First-principles data

In1 Mn1 Pt1 Rh1 (I$\bar{4}$m2) by DFT (r2SCAN) -> EFG tensor eigenvalue V$_{zz}$ for Mn -1.51 ×10²¹ V/m², Mn-site field-gradient asymmetry parameter 0.00, magnitude of e²qQ/h at the Mn site 12.1 MHz, highest-frequency Mn NQR line 3.62 MHz, EFG tensor eigenvalue V$_{zz}$ for Rh 4.51 ×10²¹ V/m², Rh-site field-gradient asymmetry parameter 0.00
Co3 Hf2 Sc1 (P$\bar{3}$m1) by DFT (r2SCAN) -> total magnetic moment per atom 0.35 μB per atom
Ir1 Mg2 Si1 (P6$_{3}$/mmc) by DFT (r2SCAN) -> elastic constant C$_{11}$ 275 GPa, elastic constant C$_{12}$ 122 GPa, elastic constant C$_{13}$ 46.0 GPa, elastic constant C$_{33}$ 151 GPa, elastic constant C$_{44}$ 76.7 GPa
La1 Na1 O7 P2 (Pnma) by DFT (r2SCAN) -> magnitude of e²qQ/h at the La site 48.2 MHz, highest-frequency La NQR line 10.3 MHz
Fr1 La1 Mn1 Se3 (Cmcm) by r2SCAN+rVV10 -> avg. Bader charge (Fr) 0.81 e, avg. Bader charge (La) 1.84 e, avg. Bader charge (Mn) 1.04 e, avg. Bader charge (Se) -1.23 e
La2NiAl7Ge4 (P-421m) by DFT (r2SCAN) -> minimum nickel–aluminum bond distance d$_{min}$ 2.46 Å, minimum aluminum–germanium bond distance d$_{min}$ 2.51 Å, minimum lanthanum–germanium bond distance d$_{min}$ 3.15 Å
Cu1 Rh1 Y2 (P4/mmm) by DFT (r2SCAN) -> bare Drude plasma energy 5.70 eV, lowest plasmon excitation energy 11.68 eV, localized surface plasmon resonance quality factor −ε$_{1}$/ε$_{2}$ at 633 nm 0.49, opaque-surface solar absorptance α$_{sol}$ 40 %, daylight transmission at 10 nm thickness 43 %, hyperbolic bandwidth 0.00 eV
Au1 Cl4 Rb5 (I4/mmm) by r2SCAN+rVV10 -> slope of E$_{g}$ versus pressure -63.8 meV/GPa, calculated V(dE_g/dV) 1.10 eV, calculated rate of change of the minimum vertical gap with the natural logarithm of volume 1.10 eV, bulk modulus of elasticity 17.2 GPa
Na4 S5 Si2 (P$\bar{1}$) by r2SCAN shifted to the HSE06 gap -> direct-transition absorption onset at α = 1 × 10⁴ cm⁻¹ 4.33 eV, calculated excess of the optical onset over the energy gap 0.13 eV, direct-transition absorption onset at α = 10 × 10⁴ cm⁻¹ 4.64 eV, direct optical absorption coefficient α at λ = 589 nm 0.00 per μm, η$_{max}$ of an ideal 0.5 μm thick solar cell (direct transitions only) 0.0 %
Pt3 Si4 V1 Y2 (P$\bar{4}$m2) by DFT (r2SCAN) -> avg. Bader charge (Y) 1.79 e, avg. Bader charge (V) 0.86 e, avg. Bader charge (Pt) -2.16 e, avg. Bader charge (Si) 0.51 e
BaAg7F12 (Im-3) by DFT (r2SCAN) -> formation enthalpy -1.68 eV per atom
V4AlSiC2 (P-6m2) by DFT (r2SCAN) -> bulk elastic modulus 199 GPa